Relaxed structures from a DFT study of these cases:
- a 2-atom Nb cluster on bare θ-TaN(0001), ending in Ta
- a single Nb adatom on bare θ-TaN(0001), ending in Ta
- a 3-atom Nb cluster on bare θ-TaN(0001), ending in Ta
- a 4-atom Nb cluster on bare θ-TaN(0001), ending in Ta
- a 5-atom Nb cluster on bare θ-TaN(0001), ending in Ta
- a 6-atom Nb cluster on bare θ-TaN(0001), ending in Ta

They can include metastable forms and reference structures, such as a clean host or a free molecule. Learned potentials proposed many of the starting structures, and made any amorphous part.

A slab (N36Nb4Ta48), relaxed in PBEsol with the first 36 atoms held:
88
Lattice="10.1499 0 0 -5.0749 8.79 0 0 0 27.1" pbc="T T F"
Ta 0 0 2
Ta 5.075 0 2
Ta 2.537 1.465 2
Ta 7.612 1.465 2
Ta 0 2.93 2
Ta 5.075 2.93 2
Ta -2.538 4.395 2
Ta 2.537 4.395 2
Ta 0 5.86 2
Ta 5.075 5.86 2
Ta -2.538 7.325 2
Ta 2.537 7.325 2
N 3.383 0 3.44
N 8.458 0 3.44
N 0.846 1.465 3.44
N 5.921 1.465 3.44
N -1.692 2.93 3.44
N 3.383 2.93 3.44
N 0.846 4.395 3.44
N 5.921 4.395 3.44
N -1.692 5.86 3.44
N 3.383 5.86 3.44
N -4.229 7.325 3.44
N 0.846 7.325 3.44
Ta 0 0 4.88
Ta 5.075 0 4.88
Ta 2.537 1.465 4.88
Ta 7.612 1.465 4.88
Ta 0 2.93 4.88
Ta 5.075 2.93 4.88
Ta -2.538 4.395 4.88
Ta 2.537 4.395 4.88
Ta 0 5.86 4.88
Ta 5.075 5.86 4.88
Ta -2.538 7.325 4.88
Ta 2.537 7.325 4.88
N 8.457 0 6.32
N 0.844 1.463 6.317
N 5.92 1.463 6.317
N 3.383 2.928 6.315
N 8.457 2.929 6.316
N 0.844 4.396 6.315
N 5.923 4.395 6.317
N -1.69 5.861 6.319
N 3.382 5.863 6.317
N -4.229 7.328 6.316
N 0.846 7.326 6.32
N -1.691 8.788 6.317
Ta 2.535 4.396 7.746
Ta 5.074 5.866 7.748
Ta 10.148 0.002 7.762
Ta 2.535 1.458 7.752
Ta 7.609 1.462 7.759
Ta -0.005 2.929 7.752
Ta 5.078 2.929 7.75
Ta -2.535 4.397 7.754
Ta 0.001 5.861 7.761
Ta -2.536 7.327 7.76
Ta 2.536 7.327 7.763
Ta 0.002 8.788 7.764
N 3.381 2.917 9.147
N 8.454 0.006 9.185
N 0.829 1.461 9.165
N 5.926 1.456 9.172
N 8.444 2.914 9.153
N 0.837 4.402 9.163
N 5.933 4.41 9.151
N -1.675 5.881 9.168
N 3.38 5.874 9.166
N -4.218 7.346 9.166
N 0.847 7.324 9.186
N -1.686 8.769 9.171
Ta 10.13 0.007 10.645
Ta 2.534 1.442 10.617
Ta 7.611 1.478 10.633
Ta -0.035 2.927 10.609
Ta 5.085 2.954 10.629
Ta -2.525 4.418 10.628
Ta 2.557 4.364 10.595
Ta 0.031 5.868 10.644
Ta 5.1 5.888 10.602
Ta -2.511 7.299 10.643
Ta 2.542 7.339 10.643
Ta 0.003 8.783 10.635
Nb 1.522 3.005 12.793
Nb 6.09 4.389 12.82
Nb 3.804 2.342 12.899
Nb 3.803 5.122 12.878

A slab (N36Nb4Ta48), relaxed in PBEsol with the first 36 atoms held:
88
Lattice="10.1499 0 0 -5.0749 8.79 0 0 0 27.1" pbc="T T F"
Ta 0 0 2
Ta 5.075 0 2
Ta 2.537 1.465 2
Ta 7.612 1.465 2
Ta 0 2.93 2
Ta 5.075 2.93 2
Ta -2.538 4.395 2
Ta 2.537 4.395 2
Ta 0 5.86 2
Ta 5.075 5.86 2
Ta -2.538 7.325 2
Ta 2.537 7.325 2
N 3.383 0 3.44
N 8.458 0 3.44
N 0.846 1.465 3.44
N 5.921 1.465 3.44
N -1.692 2.93 3.44
N 3.383 2.93 3.44
N 0.846 4.395 3.44
N 5.921 4.395 3.44
N -1.692 5.86 3.44
N 3.383 5.86 3.44
N -4.229 7.325 3.44
N 0.846 7.325 3.44
Ta 0 0 4.88
Ta 5.075 0 4.88
Ta 2.537 1.465 4.88
Ta 7.612 1.465 4.88
Ta 0 2.93 4.88
Ta 5.075 2.93 4.88
Ta -2.538 4.395 4.88
Ta 2.537 4.395 4.88
Ta 0 5.86 4.88
Ta 5.075 5.86 4.88
Ta -2.538 7.325 4.88
Ta 2.537 7.325 4.88
N 3.383 0 6.319
N 8.458 0.001 6.317
N 0.846 1.467 6.317
N 5.922 1.463 6.317
N -1.692 2.93 6.319
N 3.383 2.929 6.316
N 0.845 4.395 6.317
N 5.921 4.394 6.316
N -1.694 5.86 6.317
N 3.383 5.86 6.318
N -4.229 7.326 6.317
N 0.845 7.325 6.317
Ta 0.002 0.004 7.754
Ta 5.074 -0.001 7.759
Ta 2.537 1.465 7.759
Ta 7.613 1.465 7.76
Ta -0.001 2.931 7.759
Ta 5.077 2.926 7.753
Ta -2.538 4.395 7.758
Ta 2.537 4.395 7.752
Ta -0.005 5.86 7.754
Ta 5.075 5.86 7.752
Ta -2.538 7.325 7.758
Ta 2.537 7.326 7.753
N 3.383 0 9.175
N 8.463 0.024 9.165
N 0.851 1.476 9.162
N 5.927 1.454 9.161
N -1.692 2.93 9.175
N 3.388 2.906 9.162
N 0.822 4.388 9.164
N 5.939 4.378 9.162
N -1.704 5.86 9.162
N 3.383 5.861 9.177
N -4.212 7.343 9.164
N 0.822 7.332 9.165
Ta 0.009 0.018 10.604
Ta 5.066 0.002 10.64
Ta 2.541 1.458 10.639
Ta 7.614 1.473 10.641
Ta -0.01 2.93 10.639
Ta 5.085 2.912 10.602
Ta -2.532 4.388 10.639
Ta 2.521 4.364 10.611
Ta -0.02 5.861 10.605
Ta 5.11 5.859 10.611
Ta -2.533 7.333 10.639
Ta 2.52 7.356 10.613
Nb 4.253 4.354 12.8
Nb 1.655 5.857 12.802
Nb 4.254 7.356 12.802
Nb 3.388 5.853 14.416

A slab (N36Nb4Ta48, net moment 4 μB), relaxed in r2SCAN+rVV10 with the first 36 atoms held:
88
Lattice="10.1499 0 0 -5.0749 8.79 0 0 0 27.1" pbc="T T F"
Ta 0 0 2
Ta 5.075 0 2
Ta 2.537 1.465 2
Ta 7.612 1.465 2
Ta 0 2.93 2
Ta 5.075 2.93 2
Ta -2.538 4.395 2
Ta 2.537 4.395 2
Ta 0 5.86 2
Ta 5.075 5.86 2
Ta -2.538 7.325 2
Ta 2.537 7.325 2
N 3.383 0 3.44
N 8.458 0 3.44
N 0.846 1.465 3.44
N 5.921 1.465 3.44
N -1.692 2.93 3.44
N 3.383 2.93 3.44
N 0.846 4.395 3.44
N 5.921 4.395 3.44
N -1.692 5.86 3.44
N 3.383 5.86 3.44
N -4.229 7.325 3.44
N 0.846 7.325 3.44
Ta 0 0 4.88
Ta 5.075 0 4.88
Ta 2.537 1.465 4.88
Ta 7.612 1.465 4.88
Ta 0 2.93 4.88
Ta 5.075 2.93 4.88
Ta -2.538 4.395 4.88
Ta 2.537 4.395 4.88
Ta 0 5.86 4.88
Ta 5.075 5.86 4.88
Ta -2.538 7.325 4.88
Ta 2.537 7.325 4.88
N 8.457 0 6.326
N 0.844 1.463 6.323
N 5.92 1.464 6.324
N 3.383 2.928 6.322
N 8.457 2.929 6.322
N 0.845 4.396 6.322
N 5.923 4.395 6.323
N -1.69 5.861 6.325
N 3.382 5.862 6.323
N -4.229 7.328 6.323
N 0.846 7.326 6.326
N -1.691 8.788 6.323
Ta 10.148 0.001 7.773
Ta 2.535 1.459 7.763
Ta 7.609 1.463 7.771
Ta -0.004 2.929 7.763
Ta 5.077 2.93 7.764
Ta -2.535 4.397 7.765
Ta 2.535 4.396 7.76
Ta 0.002 5.861 7.772
Ta 5.074 5.865 7.759
Ta -2.536 7.328 7.771
Ta 2.535 7.326 7.773
Ta 0.002 8.788 7.774
N 8.454 0.005 9.203
N 0.829 1.462 9.183
N 5.927 1.455 9.191
N 3.379 2.919 9.17
N 8.445 2.914 9.169
N 0.836 4.401 9.184
N 5.932 4.41 9.17
N -1.676 5.881 9.184
N 3.379 5.874 9.184
N -4.218 7.345 9.183
N 0.847 7.324 9.202
N -1.684 8.769 9.187
Ta 2.53 1.434 10.638
Ta -0.041 2.926 10.636
Ta 2.557 4.371 10.629
Ta 5.1 5.894 10.625
Ta 10.127 0.006 10.676
Ta 7.613 1.477 10.664
Ta 5.088 2.954 10.662
Ta -2.519 4.418 10.652
Ta 0.029 5.869 10.673
Ta -2.512 7.298 10.671
Ta 2.537 7.341 10.667
Ta 0.006 8.778 10.662
Nb 1.511 2.966 12.823
Nb 3.816 2.304 12.927
Nb 6.127 4.424 12.856
Nb 3.832 5.118 12.925

A slab (N36Nb4Ta48), relaxed in RPBE with the first 36 atoms held:
88
Lattice="10.1499 0 0 -5.0749 8.79 0 0 0 27.1" pbc="T T F"
Ta 0 0 2
Ta 5.075 0 2
Ta 2.537 1.465 2
Ta 7.612 1.465 2
Ta 0 2.93 2
Ta 5.075 2.93 2
Ta -2.538 4.395 2
Ta 2.537 4.395 2
Ta 0 5.86 2
Ta 5.075 5.86 2
Ta -2.538 7.325 2
Ta 2.537 7.325 2
N 3.383 0 3.44
N 8.458 0 3.44
N 0.846 1.465 3.44
N 5.921 1.465 3.44
N -1.692 2.93 3.44
N 3.383 2.93 3.44
N 0.846 4.395 3.44
N 5.921 4.395 3.44
N -1.692 5.86 3.44
N 3.383 5.86 3.44
N -4.229 7.325 3.44
N 0.846 7.325 3.44
Ta 0 0 4.88
Ta 5.075 0 4.88
Ta 2.537 1.465 4.88
Ta 7.612 1.465 4.88
Ta 0 2.93 4.88
Ta 5.075 2.93 4.88
Ta -2.538 4.395 4.88
Ta 2.537 4.395 4.88
Ta 0 5.86 4.88
Ta 5.075 5.86 4.88
Ta -2.538 7.325 4.88
Ta 2.537 7.325 4.88
N 8.457 0 6.348
N 0.845 1.463 6.345
N 5.92 1.464 6.346
N 3.383 2.928 6.344
N 8.457 2.929 6.344
N 0.845 4.396 6.344
N 5.922 4.395 6.345
N -1.69 5.861 6.347
N 3.382 5.862 6.346
N -4.229 7.327 6.345
N 0.846 7.326 6.348
N -1.691 8.788 6.346
Ta 10.148 0.001 7.817
Ta 2.535 1.459 7.808
Ta 7.609 1.463 7.813
Ta -0.003 2.929 7.806
Ta 5.077 2.93 7.808
Ta -2.535 4.397 7.809
Ta 2.536 4.396 7.804
Ta 0.002 5.861 7.815
Ta 5.074 5.864 7.806
Ta -2.536 7.327 7.815
Ta 2.536 7.326 7.817
Ta 0.002 8.789 7.818
N 0.83 1.46 9.249
N 3.381 2.918 9.237
N 8.446 2.916 9.234
N 0.838 4.401 9.248
N 5.932 4.409 9.238
N 8.454 0.005 9.27
N 5.925 1.458 9.256
N -1.676 5.88 9.251
N 3.38 5.872 9.254
N -4.22 7.343 9.251
N 0.847 7.324 9.27
N -1.687 8.771 9.255
Ta 2.535 1.441 10.734
Ta 7.611 1.477 10.744
Ta -0.038 2.926 10.719
Ta 5.087 2.951 10.75
Ta -2.52 4.418 10.738
Ta 2.552 4.366 10.719
Ta 5.101 5.889 10.719
Ta 0.004 8.782 10.745
Ta 10.131 0.009 10.758
Ta 0.029 5.868 10.756
Ta -2.513 7.301 10.755
Ta 2.54 7.34 10.752
Nb 1.5 2.977 12.964
Nb 6.111 4.415 12.992
Nb 3.812 2.319 13.075
Nb 3.796 5.143 13.052

A slab (N36Nb4Ta48, net moment 4 μB), relaxed in r2SCAN+rVV10 with the first 36 atoms held:
88
Lattice="10.1499 0 0 -5.0749 8.79 0 0 0 27.1" pbc="T T F"
Ta 0 0 2
Ta 5.075 0 2
Ta 2.537 1.465 2
Ta 7.612 1.465 2
Ta 0 2.93 2
Ta 5.075 2.93 2
Ta -2.538 4.395 2
Ta 2.537 4.395 2
Ta 0 5.86 2
Ta 5.075 5.86 2
Ta -2.538 7.325 2
Ta 2.537 7.325 2
N 3.383 0 3.44
N 8.458 0 3.44
N 0.846 1.465 3.44
N 5.921 1.465 3.44
N -1.692 2.93 3.44
N 3.383 2.93 3.44
N 0.846 4.395 3.44
N 5.921 4.395 3.44
N -1.692 5.86 3.44
N 3.383 5.86 3.44
N -4.229 7.325 3.44
N 0.846 7.325 3.44
Ta 0 0 4.88
Ta 5.075 0 4.88
Ta 2.537 1.465 4.88
Ta 7.612 1.465 4.88
Ta 0 2.93 4.88
Ta 5.075 2.93 4.88
Ta -2.538 4.395 4.88
Ta 2.537 4.395 4.88
Ta 0 5.86 4.88
Ta 5.075 5.86 4.88
Ta -2.538 7.325 4.88
Ta 2.537 7.325 4.88
N 3.383 0 6.324
N 8.458 0.001 6.322
N 0.847 1.467 6.322
N 5.921 1.463 6.322
N -1.692 2.93 6.324
N 3.383 2.929 6.322
N 0.845 4.395 6.322
N 5.921 4.394 6.322
N -1.694 5.86 6.322
N 3.383 5.86 6.324
N -4.229 7.326 6.322
N 0.845 7.325 6.322
Ta 0.002 0.004 7.764
Ta 5.074 -0.001 7.77
Ta 2.538 1.465 7.77
Ta 7.613 1.465 7.77
Ta -0.001 2.931 7.77
Ta 5.077 2.926 7.764
Ta -2.538 4.394 7.77
Ta 2.537 4.395 7.765
Ta -0.004 5.86 7.764
Ta 5.075 5.86 7.765
Ta -2.538 7.326 7.77
Ta 2.537 7.325 7.765
N 3.383 0 9.192
N 8.463 0.023 9.179
N 0.851 1.474 9.177
N 5.926 1.456 9.177
N -1.692 2.93 9.192
N 3.389 2.907 9.179
N 0.823 4.388 9.179
N 5.938 4.379 9.18
N -1.702 5.86 9.177
N 3.383 5.86 9.199
N -4.212 7.341 9.179
N 0.823 7.332 9.179
Ta 0.011 0.02 10.628
Ta 5.086 2.91 10.628
Ta 2.518 4.361 10.64
Ta -0.024 5.86 10.628
Ta 5.114 5.86 10.64
Ta 2.518 7.359 10.639
Ta 5.066 0.004 10.668
Ta 2.538 1.456 10.669
Ta 7.613 1.474 10.669
Ta -0.009 2.926 10.669
Ta -2.53 4.39 10.669
Ta -2.53 7.33 10.669
Nb 4.256 4.351 12.84
Nb 1.641 5.86 12.84
Nb 4.256 7.37 12.84
Nb 3.384 5.859 14.452

A slab (N36Nb4Ta48), relaxed in RPBE with the first 36 atoms held:
88
Lattice="10.1499 0 0 -5.0749 8.79 0 0 0 27.1" pbc="T T F"
Ta 0 0 2
Ta 5.075 0 2
Ta 2.537 1.465 2
Ta 7.612 1.465 2
Ta 0 2.93 2
Ta 5.075 2.93 2
Ta -2.538 4.395 2
Ta 2.537 4.395 2
Ta 0 5.86 2
Ta 5.075 5.86 2
Ta -2.538 7.325 2
Ta 2.537 7.325 2
N 3.383 0 3.44
N 8.458 0 3.44
N 0.846 1.465 3.44
N 5.921 1.465 3.44
N -1.692 2.93 3.44
N 3.383 2.93 3.44
N 0.846 4.395 3.44
N 5.921 4.395 3.44
N -1.692 5.86 3.44
N 3.383 5.86 3.44
N -4.229 7.325 3.44
N 0.846 7.325 3.44
Ta 0 0 4.88
Ta 5.075 0 4.88
Ta 2.537 1.465 4.88
Ta 7.612 1.465 4.88
Ta 0 2.93 4.88
Ta 5.075 2.93 4.88
Ta -2.538 4.395 4.88
Ta 2.537 4.395 4.88
Ta 0 5.86 4.88
Ta 5.075 5.86 4.88
Ta -2.538 7.325 4.88
Ta 2.537 7.325 4.88
N 3.383 0 6.347
N 8.458 0.001 6.345
N 0.846 1.466 6.345
N 5.921 1.464 6.345
N -1.692 2.93 6.347
N 3.383 2.929 6.345
N 0.845 4.395 6.345
N 5.921 4.395 6.345
N -1.693 5.86 6.345
N 3.383 5.86 6.346
N -4.229 7.325 6.345
N 0.845 7.325 6.345
Ta 0.001 0.003 7.808
Ta 5.075 -0.001 7.814
Ta 2.538 1.465 7.814
Ta 7.613 1.465 7.814
Ta 0 2.931 7.814
Ta 5.076 2.927 7.808
Ta -2.538 4.395 7.814
Ta 2.537 4.395 7.81
Ta -0.004 5.86 7.808
Ta 5.075 5.86 7.81
Ta -2.538 7.325 7.814
Ta 2.537 7.325 7.81
N 8.462 0.021 9.247
N 0.851 1.474 9.244
N 5.926 1.456 9.244
N 3.387 2.909 9.247
N 0.825 4.388 9.247
N 5.937 4.381 9.247
N -1.703 5.86 9.244
N -4.213 7.339 9.247
N 0.825 7.332 9.247
N 3.383 0 9.259
N -1.692 2.93 9.259
N 3.383 5.86 9.265
Ta 0.012 0.021 10.713
Ta 5.087 2.909 10.713
Ta 2.52 4.365 10.735
Ta -0.025 5.86 10.713
Ta 5.109 5.86 10.734
Ta 2.52 7.355 10.734
Ta 5.067 0 10.751
Ta 2.541 1.458 10.751
Ta 7.616 1.472 10.751
Ta -0.008 2.929 10.751
Ta -2.533 4.388 10.751
Ta -2.533 7.332 10.751
Nb 4.26 4.344 12.973
Nb 1.631 5.862 12.972
Nb 4.261 7.381 12.973
Nb 3.383 5.863 14.625

A slab (N36Nb5Ta48), relaxed in PBEsol with the first 36 atoms held:
89
Lattice="10.1499 0 0 -5.0749 8.79 0 0 0 27.1" pbc="T T F"
Ta 0 0 2
Ta 5.075 0 2
Ta 2.537 1.465 2
Ta 7.612 1.465 2
Ta 0 2.93 2
Ta 5.075 2.93 2
Ta -2.538 4.395 2
Ta 2.537 4.395 2
Ta 0 5.86 2
Ta 5.075 5.86 2
Ta -2.538 7.325 2
Ta 2.537 7.325 2
N 3.383 0 3.44
N 8.458 0 3.44
N 0.846 1.465 3.44
N 5.921 1.465 3.44
N -1.692 2.93 3.44
N 3.383 2.93 3.44
N 0.846 4.395 3.44
N 5.921 4.395 3.44
N -1.692 5.86 3.44
N 3.383 5.86 3.44
N -4.229 7.325 3.44
N 0.846 7.325 3.44
Ta 0 0 4.88
Ta 5.075 0 4.88
Ta 2.537 1.465 4.88
Ta 7.612 1.465 4.88
Ta 0 2.93 4.88
Ta 5.075 2.93 4.88
Ta -2.538 4.395 4.88
Ta 2.537 4.395 4.88
Ta 0 5.86 4.88
Ta 5.075 5.86 4.88
Ta -2.538 7.325 4.88
Ta 2.537 7.325 4.88
N 3.381 0 6.321
N 8.461 0.001 6.316
N 0.845 1.463 6.322
N 5.918 1.463 6.316
N -1.689 2.929 6.314
N 3.38 2.928 6.318
N 0.846 4.394 6.318
N 5.92 4.397 6.316
N -1.69 5.864 6.316
N 3.384 5.858 6.316
N -4.229 7.327 6.321
N 0.845 7.327 6.316
Ta 7.613 1.463 7.746
Ta 5.07 2.932 7.747
Ta -2.535 4.4 7.742
Ta 2.541 7.323 7.745
Ta 5.069 0 7.76
Ta 2.531 1.463 7.766
Ta 0.005 2.928 7.76
Ta 2.535 4.392 7.757
Ta 0.004 5.865 7.757
Ta 5.08 5.862 7.757
Ta -2.537 7.329 7.764
Ta -5.074 8.789 7.768
N 8.465 2.914 9.147
N 3.398 5.827 9.147
N 8.462 0.007 9.175
N 0.85 1.447 9.189
N 5.895 1.464 9.152
N 3.361 2.929 9.168
N 0.854 4.402 9.18
N 5.915 4.408 9.159
N -1.687 5.883 9.165
N -4.222 7.332 9.19
N 0.851 7.34 9.155
N -1.711 8.789 9.186
Ta 2.531 1.447 10.65
Ta 7.579 1.479 10.615
Ta 0.001 2.932 10.643
Ta 5.045 2.93 10.606
Ta -2.512 4.39 10.58
Ta 2.545 4.397 10.637
Ta 0.025 5.908 10.622
Ta 5.075 5.855 10.637
Ta -2.555 7.327 10.646
Ta 2.565 7.273 10.569
Ta 5.059 0.032 10.661
Ta 10.134 0.003 10.66
Nb 6.347 4.026 12.82
Nb -0.852 4.57 12.831
Nb 2.016 8.53 12.762
Nb 5.631 1.576 13.031
Nb 8.566 2.34 12.982

A slab (N36Nb5Ta48), relaxed in PBEsol with the first 36 atoms held:
89
Lattice="10.1499 0 0 -5.0749 8.79 0 0 0 27.1" pbc="T T F"
Ta 0 0 2
Ta 5.075 0 2
Ta 2.537 1.465 2
Ta 7.612 1.465 2
Ta 0 2.93 2
Ta 5.075 2.93 2
Ta -2.538 4.395 2
Ta 2.537 4.395 2
Ta 0 5.86 2
Ta 5.075 5.86 2
Ta -2.538 7.325 2
Ta 2.537 7.325 2
N 3.383 0 3.44
N 8.458 0 3.44
N 0.846 1.465 3.44
N 5.921 1.465 3.44
N -1.692 2.93 3.44
N 3.383 2.93 3.44
N 0.846 4.395 3.44
N 5.921 4.395 3.44
N -1.692 5.86 3.44
N 3.383 5.86 3.44
N -4.229 7.325 3.44
N 0.846 7.325 3.44
Ta 0 0 4.88
Ta 5.075 0 4.88
Ta 2.537 1.465 4.88
Ta 7.612 1.465 4.88
Ta 0 2.93 4.88
Ta 5.075 2.93 4.88
Ta -2.538 4.395 4.88
Ta 2.537 4.395 4.88
Ta 0 5.86 4.88
Ta 5.075 5.86 4.88
Ta -2.538 7.325 4.88
Ta 2.537 7.325 4.88
N 3.382 0.001 6.316
N 8.457 0.002 6.316
N 0.848 1.466 6.315
N 5.921 1.469 6.32
N 3.385 2.931 6.319
N 8.456 2.93 6.319
N 0.846 4.392 6.316
N 5.921 4.396 6.322
N -1.694 5.858 6.316
N 3.385 5.858 6.319
N 0.844 7.326 6.314
N 5.921 7.32 6.316
Ta -0.002 5.857 7.744
Ta 2.536 7.327 7.749
Ta -5.071 8.789 7.74
Ta 5.072 0.008 7.751
Ta 2.541 1.466 7.757
Ta 7.61 1.47 7.763
Ta 0 2.929 7.754
Ta 5.075 2.932 7.767
Ta 2.544 4.394 7.758
Ta 7.61 4.394 7.765
Ta 5.075 5.856 7.766
Ta -2.54 7.32 7.756
N 0.87 1.466 9.139
N 0.83 7.336 9.146
N 3.365 0.005 9.165
N 8.458 0.009 9.161
N 5.928 1.48 9.181
N 3.394 2.916 9.179
N 8.443 2.938 9.177
N 0.849 4.37 9.154
N 5.92 4.396 9.203
N -1.707 5.857 9.166
N 3.39 5.87 9.182
N 5.93 7.296 9.153
Ta 5.041 0.024 10.61
Ta 2.531 1.466 10.647
Ta 0.016 2.892 10.626
Ta 5.087 2.957 10.645
Ta 2.525 4.379 10.633
Ta 7.615 4.381 10.644
Ta 0.007 5.832 10.594
Ta -2.538 7.322 10.624
Ta 2.495 7.345 10.61
Ta -5.058 8.768 10.561
Ta 7.62 1.454 10.673
Ta 5.078 5.88 10.664
Nb 0.66 4.289 12.84
Nb -0.211 7.136 12.834
Nb 3.848 8.486 12.787
Nb 6.587 0.16 13.021
Nb 2.332 5.993 12.95

A slab (N36Nb5Ta48), relaxed in PBEsol with the first 36 atoms held:
89
Lattice="10.1499 0 0 -5.0749 8.79 0 0 0 27.1" pbc="T T F"
Ta 0 0 2
Ta 5.075 0 2
Ta 2.537 1.465 2
Ta 7.612 1.465 2
Ta 0 2.93 2
Ta 5.075 2.93 2
Ta -2.538 4.395 2
Ta 2.537 4.395 2
Ta 0 5.86 2
Ta 5.075 5.86 2
Ta -2.538 7.325 2
Ta 2.537 7.325 2
N 3.383 0 3.44
N 8.458 0 3.44
N 0.846 1.465 3.44
N 5.921 1.465 3.44
N -1.692 2.93 3.44
N 3.383 2.93 3.44
N 0.846 4.395 3.44
N 5.921 4.395 3.44
N -1.692 5.86 3.44
N 3.383 5.86 3.44
N -4.229 7.325 3.44
N 0.846 7.325 3.44
Ta 0 0 4.88
Ta 5.075 0 4.88
Ta 2.537 1.465 4.88
Ta 7.612 1.465 4.88
Ta 0 2.93 4.88
Ta 5.075 2.93 4.88
Ta -2.538 4.395 4.88
Ta 2.537 4.395 4.88
Ta 0 5.86 4.88
Ta 5.075 5.86 4.88
Ta -2.538 7.325 4.88
Ta 2.537 7.325 4.88
N 8.459 -0.001 6.317
N 0.844 1.465 6.316
N 5.922 1.462 6.314
N -1.693 2.931 6.317
N 3.38 2.934 6.319
N 0.85 4.397 6.322
N 5.923 4.396 6.313
N -1.689 5.861 6.32
N 3.379 5.856 6.319
N -4.229 7.329 6.316
N 0.844 7.321 6.316
N -1.692 8.788 6.316
Ta 2.536 1.464 7.748
Ta 5.076 2.929 7.741
Ta 5.076 5.863 7.743
Ta 0.001 0.005 7.762
Ta 7.611 1.461 7.755
Ta -0.002 2.935 7.752
Ta -2.536 4.397 7.756
Ta 2.536 4.397 7.784
Ta 0.001 5.855 7.767
Ta -2.537 7.325 7.758
Ta 2.536 7.324 7.75
Ta -0.001 8.782 7.753
N 5.939 4.398 9.147
N 8.463 0.015 9.168
N 5.928 1.442 9.155
N 0.836 1.462 9.165
N 3.386 2.927 9.169
N 8.422 2.929 9.157
N 0.864 4.407 9.201
N -1.687 5.866 9.189
N 3.385 5.856 9.179
N -4.223 7.344 9.158
N 0.814 7.316 9.156
N -1.687 8.768 9.16
Ta 2.537 1.449 10.598
Ta 7.615 1.479 10.636
Ta -0.04 2.941 10.566
Ta 5.101 2.911 10.571
Ta -2.541 4.424 10.639
Ta 5.109 5.876 10.577
Ta -2.534 7.327 10.633
Ta 2.511 7.319 10.579
Ta 0 8.767 10.621
Ta 10.12 0.026 10.665
Ta 0.005 5.876 10.657
Ta 2.612 4.381 10.829
Nb 1.241 2.54 12.791
Nb 3.705 6.571 12.769
Nb 3.915 2.033 12.857
Nb 5.213 4.412 12.94
Nb 2.804 4.291 13.76

A slab (N36Nb5Ta48), relaxed in PBEsol with the first 36 atoms held:
89
Lattice="10.1499 0 0 -5.0749 8.79 0 0 0 27.1" pbc="T T F"
Ta 0 0 2
Ta 5.075 0 2
Ta 2.537 1.465 2
Ta 7.612 1.465 2
Ta 0 2.93 2
Ta 5.075 2.93 2
Ta -2.538 4.395 2
Ta 2.537 4.395 2
Ta 0 5.86 2
Ta 5.075 5.86 2
Ta -2.538 7.325 2
Ta 2.537 7.325 2
N 3.383 0 3.44
N 8.458 0 3.44
N 0.846 1.465 3.44
N 5.921 1.465 3.44
N -1.692 2.93 3.44
N 3.383 2.93 3.44
N 0.846 4.395 3.44
N 5.921 4.395 3.44
N -1.692 5.86 3.44
N 3.383 5.86 3.44
N -4.229 7.325 3.44
N 0.846 7.325 3.44
Ta 0 0 4.88
Ta 5.075 0 4.88
Ta 2.537 1.465 4.88
Ta 7.612 1.465 4.88
Ta 0 2.93 4.88
Ta 5.075 2.93 4.88
Ta -2.538 4.395 4.88
Ta 2.537 4.395 4.88
Ta 0 5.86 4.88
Ta 5.075 5.86 4.88
Ta -2.538 7.325 4.88
Ta 2.537 7.325 4.88
N 8.457 0.001 6.319
N 0.845 1.463 6.315
N 5.923 1.46 6.316
N -1.69 2.927 6.317
N 3.379 2.93 6.31
N 0.844 4.396 6.316
N 5.922 4.398 6.31
N -1.69 5.86 6.315
N 3.381 5.863 6.315
N -4.23 7.326 6.316
N 0.845 7.326 6.319
N -1.69 8.787 6.317
Ta 2.534 1.461 7.75
Ta 5.075 2.93 7.735
Ta 2.534 4.396 7.749
Ta 5.075 5.864 7.749
Ta 10.149 0 7.763
Ta 7.614 1.462 7.765
Ta 0 2.929 7.759
Ta -2.533 4.396 7.75
Ta 0 5.861 7.763
Ta -2.537 7.325 7.759
Ta 2.536 7.327 7.764
Ta 0.001 8.787 7.765
N 3.367 2.92 9.131
N 5.937 4.404 9.131
N 8.469 0.003 9.176
N 0.837 1.461 9.176
N 5.922 1.462 9.174
N -1.672 2.924 9.162
N 0.829 4.395 9.164
N -1.684 5.866 9.176
N 3.377 5.871 9.169
N -4.221 7.339 9.165
N 0.838 7.317 9.176
N -1.697 8.77 9.163
Ta 2.545 1.435 10.599
Ta 0.033 2.918 10.634
Ta 5.058 2.959 10.558
Ta -2.516 4.373 10.6
Ta 2.552 4.404 10.629
Ta 0.005 5.851 10.64
Ta 5.059 5.852 10.629
Ta -2.544 7.29 10.634
Ta 2.514 7.365 10.636
Ta -5.069 8.781 10.64
Ta 5.056 0.01 10.664
Ta 7.613 1.486 10.664
Nb 5.758 1.748 12.831
Nb 3.251 2.848 12.862
Nb 6.058 4.469 12.862
Nb 3.393 5.843 12.875
Nb 4.305 4.264 14.505
